Computed values

Sc2AsSe [R-3m] was studied in G0W0 from r²SCAN, where its τ_e at 2 eV (G₀W₀) equals 2.5 fs, its electron inelastic mean free path λ at 2 eV in the G0W0 approximation equals 0.5 nm, its electron inelastic mean free path λ at 5 eV in the G0W0 approximation equals 0.7 nm, its G0W0 hole lifetime at 2 eV equals 17.1 fs and its hot-hole inelastic mean free path λ_h at 2 eV from one-shot GW equals 6.6 nm.
cubic Al2Si [Fm-3m] was studied in G0W0 from r²SCAN, where its τ_e at 2 eV (G₀W₀) equals 6.0 fs, its electron inelastic mean free path λ at 2 eV in the G0W0 approximation equals 8.9 nm, its electron inelastic mean free path λ at 5 eV in the G0W0 approximation equals 3.1 nm, its G0W0 hole lifetime at 2 eV equals 8.1 fs and its hot-hole inelastic mean free path λ_h at 2 eV from one-shot GW equals 7.0 nm.
Zr3Te2 [I4/mmm] was studied in G0W0 from r²SCAN, where its τ_e at 2 eV (G₀W₀) equals 5.1 fs, its electron inelastic mean free path λ at 2 eV in the G0W0 approximation equals 1.9 nm, its electron inelastic mean free path λ at 5 eV in the G0W0 approximation equals 0.6 nm, its G0W0 hole lifetime at 2 eV equals 3.7 fs and its hot-hole inelastic mean free path λ_h at 2 eV from one-shot GW equals 1.0 nm.
orthorhombic ScPdGa [Pnma] was studied in G0W0 from r²SCAN, where its τ_e at 2 eV (G₀W₀) equals 5.2 fs, its electron inelastic mean free path λ at 2 eV in the G0W0 approximation equals 1.0 nm, its electron inelastic mean free path λ at 5 eV in the G0W0 approximation equals 0.3 nm, its G0W0 hole lifetime at 2 eV equals 5.2 fs and its hot-hole inelastic mean free path λ_h at 2 eV from one-shot GW equals 2.2 nm.
Within G0W0 from r²SCAN, tetragonal Pd5B3 [I4/mcm] is found to have a τ_e at 2 eV (G₀W₀) of 6.9 fs, an electron inelastic mean free path λ at 2 eV in the G0W0 approximation of 3.2 nm, an electron inelastic mean free path λ at 5 eV in the G0W0 approximation of 0.8 nm, a G0W0 hole lifetime at 2 eV of 6.7 fs and a hot-hole inelastic mean free path λ_h at 2 eV from one-shot GW of 1.0 nm.
cubic Hf3NbC4 [Pm-3m] was studied in G0W0 from r²SCAN, where its τ_e at 2 eV (G₀W₀) equals 7.7 fs, its electron inelastic mean free path λ at 2 eV in the G0W0 approximation equals 4.5 nm, its electron inelastic mean free path λ at 5 eV in the G0W0 approximation equals 1.4 nm, its G0W0 hole lifetime at 2 eV equals 17.3 fs and its hot-hole inelastic mean free path λ_h at 2 eV from one-shot GW equals 13.1 nm.
tetragonal Pd4AuIn3 [P4/mmm] was studied in G0W0 from r²SCAN, where its τ_e at 2 eV (G₀W₀) equals 13.0 fs, its electron inelastic mean free path λ at 2 eV in the G0W0 approximation equals 13.9 nm, its electron inelastic mean free path λ at 5 eV in the G0W0 approximation equals 3.6 nm, its G0W0 hole lifetime at 2 eV equals 10.8 fs and its hot-hole inelastic mean free path λ_h at 2 eV from one-shot GW equals 2.3 nm.
Within G0W0 from r²SCAN, K2SnSb [Pbcm] is found to have a τ_e at 2 eV (G₀W₀) of 4.2 fs, an electron inelastic mean free path λ at 2 eV in the G0W0 approximation of 1.4 nm, an electron inelastic mean free path λ at 5 eV in the G0W0 approximation of 0.6 nm, a G0W0 hole lifetime at 2 eV of 5.5 fs and a hot-hole inelastic mean free path λ_h at 2 eV from one-shot GW of 1.0 nm.